Within PBEsol, InSnO2 (R-3m) is found to have a volume per atom of 15.7 Å³/atom.
Ni3Co2Cu (P-3m1) (on the lattice of Ti3Co2Cu) was studied in r²SCAN+rVV10, where its magnetic moment per atom equals 1.04 μB per atom.
Cu2GaBS4 (No. 82) was studied in PBEsol, where its elastic stiffness coefficient c13 equals 84.51 GPa, its elastic stiffness coefficient c33 equals 149.8 GPa, its elastic stiffness coefficient c44 equals 63.79 GPa, its Poisson's ratio (Voigt–Reuss–Hill average) equals 0.298, its speed of sound (longitudinal, polycrystalline) equals 6.239 km/s and its polycrystalline transverse sound velocity equals 3.346 km/s.
Na2In2S3Se (C2) was studied in PBEsol, where its hole effective mass mh* harmonically averaged over directions equals 0.595 m_0, its Hill-averaged shear modulus GH equals 8.30 GPa, its E_Hill equals 22.61 GPa, its Poisson's ratio (Voigt–Reuss–Hill average) equals 0.361 and its speed of sound (longitudinal, polycrystalline) equals 3.323 km/s.
InB4P5 (No. 44) was studied in PBEsol, where its bulk modulus equals 131 GPa.
Ti5Pd (P4/mmm) was studied in r²SCAN, where its formation energy per atom equals -0.18 eV/atom.
Within OFR2, L12 TiPd3 (No. 221) (under uniaxial strain of +3% in the [111] direction) is found to have an elastic strain energy of 11.52 meV atom⁻¹ and a σ_uniaxial (tensile > 0) of 8.491 GPa.
Within PET-MAD-S 1.6 (machine-learned potential), KLaPo2 (P63/mmc) (remark: without LO-TO splitting) is found to have a highest optical phonon frequency at Γ of 145 cm^-1.
Within HISS, cubic inverse perovskite Ba3SnN is found to have a calculated electronic band gap of 0.00 eV.
Within r²SCAN, NiY2SiO6 (R-3) is found to have a volume per atom of 10.3 Å³/atom.
Within HISS, LaGdY2Bi2 (No. 12) is found to have a density of states N(E) averaged over approximately EF ± 0.4 eV of 0.569 states/eV per atom, a spin polarisation near the Fermi level of 8.48 %, a largest on-site spin moment of 7.721 Bohr magnetons and a ΔH_mix relative to LaYBi (I4/mmm) and GdYBi (I4/mmm) of 18.25 meV atom⁻¹.
Within PET-MAD-S 1.6 (machine-learned potential), Al3P2As (No. 119) (at 2 GPa) is found to have a mean phonon thermal conductivity κph at a temperature of 300 K of 59.54 W m⁻¹ K⁻¹, an in-plane (⊥ c) lattice thermal conductivity at room temperature of 66.83 W m⁻¹ K⁻¹ and an average lattice thermal conductivity of the isotopically pure crystal at room temperature of 59.54 W m⁻¹ K⁻¹.
Within r²SCAN, Nb2PbC (No. 194) (with the lattice vectors of Nb2GaC) is found to have a frequency of the lowest Γ-point optical mode (negative values denote imaginary frequencies) of 67.99 cm^-1.
La4S2TeSeH4 (No. 12) was studied in HSE06, where its effective mass of electrons equals 0.33 m_0.
Within HSE06+D3, SiSSe (No. 46) (at 4 GPa) is found to have a calculated lowest direct band-gap energy E_dir of 3.356 eV.
CaHfN2 (No. 141) was studied in r²SCAN, where its hole effective mass mh* harmonically averaged over directions equals 0.588 m_0.